Formula	Symmetry	Case	Theory	Remark	Defect formation energy [eV]
Ta3RuSe8	Cm, #8	neutral antisite ruthenium on the selenium sublattice (site 1 of 4), pure-element reservoirs, 24-atom supercell	r²SCAN	doubtful: it includes the strain energy of another functional's geometry	4.0
CoNi7	P-6m2, #187	neutral nickel vacancy defect (site 2 of 3), Ni-rich limit, 24-atom supercell	HSE06	doubtful: it includes the strain energy of another functional's geometry	-0.9
Sr4Zn3Ga	Pmm2, #25	neutral strontium vacancy defect (next to 2 Ga and 5 Zn), pure-element reservoirs, 32-atom supercell	BEEF-vdW	doubtful: it includes the strain energy of another functional's geometry	1.6
MgCd3O4	Cmmm, #65	neutral cadmium vacancy defect (site 1 of 2), pure-element reservoirs, 32-atom supercell	TM	-	3.4
Ga2Al2AsSb3	Pmm2, #25	neutral antisite antimony on the arsenic sublattice, pure-element reservoirs, 32-atom supercell	PBEsol	-	0.4
CdZnIn4O8	R3m, #160	neutral hydrogen at an interstitial site, pure-element reservoirs, 28-atom supercell	PBEsol	-	-0.2
Ti2VCN2	I4mm, #107	neutral vanadium vacancy defect, pure-element reservoirs, 30-atom supercell	r2SCAN+rVV10	doubtful: it includes the strain energy of another functional's geometry	2.3
MgZr3Ni8	Cm, #8	neutral zirconium vacancy defect (next to 3 Mg, 12 Ni and 1 Zr), pure-element reservoirs, 36-atom supercell	PET-OMat-S (machine-learned potential)	-	1.9